Q: What does r2SCAN give for Ta4Nb2N3 [C2/m]?
A: The cell volume per atom is 13.3 Å³ per atom.

Task: estimate the r2SCAN+rVV10 result for Cs2TlTaS4 [I-42m, no. 121].
Answer: cell volume per atom 33.2 Å³ per atom

Task: estimate the r2SCAN+U result for CaNiO3 [Pnma].
Answer: cell volume per atom 11.0 Å³ per atom

Task: estimate the r2SCAN result for GaTaF6 [P-1, no. 2].
Answer: cell volume per atom 13.1 Å³ per atom

Task: estimate the r2SCAN result for Zr2CN [P4/mmm, no. 123] (without spin polarization).
Answer: cell volume per atom 12.6 Å³ per atom

Q: What does r2SCAN give for ordered Ga1.5Al0.5O3 [Cm, no. 8]?
A: The cell volume per atom is 10.2 Å³ per atom.

Task: estimate the r2SCAN+rVV10 result for VPO4·H2O [C2/c, no. 15].
Answer: cell volume per atom 9.5 Å³ per atom

Q: What does r2SCAN give for Y2IrSi3 [P6/mmm, no. 191]?
A: The cell volume per atom is 19.3 Å³ per atom.